* InGaAlSb3 [Cc]: r2SCAN+D4 E_form -0.22 eV atom⁻¹
* VTa2 [P-3m1], in the VMo2 lattice: r²SCAN average nearest-neighbor distance ⟨dNN⟩ 2.655 Å, avg. NN distance at the Ta site (8 neighbors) 2.685 Å
* ordered MgSe0.6Te0.4 [Imm2]: evGW@r2SCAN calculated electronic band gap 3.87 eV
* LiHfRhGe [F-43m]: WC (remark: doubtful) hole effective mass (harmonic mean over directions) 0.638 m_e
* I4BrF3 [Imm2]: HSE06+D3(BJ) incompressibility 9 GPa
* VCuNi [P-6m2]: LDA density of electronic states g(E) within roughly 0.2 eV on either side of the Fermi level 0.880 states/eV per atom, mean carrier speed at the Fermi energy 2.974 10⁵ m/s
* ordered AcAl0.5In0.5Te2 [Pm]: HSE (remark: doubtful: it includes the strain energy of another functional's geometry) ΔH_mix relative to AcAlTe2 (P21/m) and AcInTe2 (P21/m) 8.643 meV atom⁻¹
* VCrB2 [Amm2], at 10 GPa: r²SCAN density of electronic states g(E) within roughly 0.2 eV on either side of the Fermi level 0.500 states/eV per atom, mean carrier speed at the Fermi energy 3.797 10⁵ m/s
* enargite Cu3AsS4, (100) plane strained biaxially by -0.5%: r²SCAN min. optical phonon freq. at Γ (imag. as negative) 62.05 cm-1
* ordered In0.4Ga0.6As0.2Sb0.8 [Imm2]: HSE (remark: doubtful: it includes the strain energy of another functional's geometry) E_form -0.24 eV atom⁻¹
* half-Heusler ScPtSb: GGA-PBEsol (remark: without LO-TO splitting) top zone-centre optical mode 229 cm-1
* CaFe2As2 [P-3m1]: rev-vdW-DF2 (remark: not the ground state) net magnetic moment μ 1.00 Bohr magnetons per atom